Computed values

ωB97X-D3(BJ) predicts that gaseous MnCp(CO)2(NH3) (name: amminedicarbonyl(cyclopentadienyl)manganese) has a Hirshfeld charge on Mn of 0.01 e, a Hirshfeld charge on the Cp ligand of -0.03 e, a Hirshfeld partial charge on each coordinated CO of -0.12 e and a Hirshfeld ligand charge q(NH₃) of 0.26 e.